Calculated properties

Interstitial O paired with Cl substituting for Mo in Mo (Im-3m) (supercell of 108 sites, pair distance 4.08 Å, 1 shared host neighbour, O with 5 neighbouring Mo) was studied in r²SCAN (remark: not checked against measurements; the interaction reaches far, so further shells and periodic images may matter), where its pair binding energy (positive when binding is favorable) equals 0.280 eV.